Q: What does r2SCAN+rVV10 with HSE06 band edges give for tetragonal AgGaSiSe₄ in I4̄?
A: The p type limit above valence band is 0.21 eV and the n type limit below conduction band is 1.17 eV.

Q: What does DFT (r2SCAN) give for C on O's site next to C on O's site in monoclinic ZrO2 in P21/c (remark: C_O–C_O(+6) may not be converged; a level of C_O–C_O may be missing)?
A: The transition level above valence band (+6/+4) is 0.88 eV.